Calculated properties

| Compound | Symmetry | Method | Remark | Energy of mixing from Mo3FeS4 and W3FeS4 in the P-1 structure [meV/atom] |
|---|---|---|---|---|
| FeW2MoS4 | P-1 | HSE06 hybrid DFT | doubtful: it includes the strain energy of another functional's geometry | -8.491 |